A vacancy of O next to a vacancy of O in monoclinic ZrO2 in P21/c (charge +1, spin 1/2, on the O site with 4 Zr at a mean 2.21 Å and the O site with 3 Zr at a mean 2.09 Å, about C1 symmetry, nucleus: Zr with 7 O at 2.05 to 2.28 Å, 6.3 Å from the atom with the most spin) was studied in PBEsol on HSE06 geometries (remark: not checked against measurements; the sign means little, as η is near 1), where its ⁹¹Zr nuclear quadrupole coupling constant (NQCC) equals 26.6 MHz.